First-principles data

## bare α-Al2O3 (0001) substrate, C atom (in CHO2; bonded to H and 2 O) of reacted HCOOH (split into CHO2 (on Al) and H (on O)), adsorbate coverage of 0.73 per nm²
PBEsol ΔSCF on r²SCAN+rVV10 geometries results
remark: other products may be lower; less sure, as electrons probably drifted into a level that the hole pulls down
C 1s BE (vs. E_vac of the adsorbate-free surface, one-point calibration to experiment): 293.35 eV

## amorphous SiO2 surface at a coverage of 4.1 OH per nm², C atom (in a molecule with no bond to the surface; bonded to H, O and 2 C) of intact adsorbed iPrOH, adsorbate coverage of 0.69 per nm²
r²SCAN ΔSCF on r²SCAN+rVV10 geometries results
remark: its lab check passed, but had no case like this; one small patch, and a learned potential made the glass; the surface is metastable, as it has a lower form
C 1s BE (vs. E_vac of the adsorbate-free surface, one-point calibration to experiment): 292.06 eV